first intermediate in the aqueous cleavage of the Mo-N bond of MoO2(OH)-NHMoO2OH (a cluster model of the oxidised surface of a nitride of Mo) by H2O2 (keeping its O-O bond), 3 further explicit waters, etchant at 1 mol/L, a path on which the metal first binds the new group; at this point: with the bond whole and a new group other than water on the metal by B3LYP-D4/C-PCM -> distance between the central Mo and the leaving N 2.202 Å
MoO2(OH)-NHMoO2OH in water, before any attack on the bond shown by the dash by B3LYP-D4/C-PCM -> distance between the central Mo and the leaving N 1.949 Å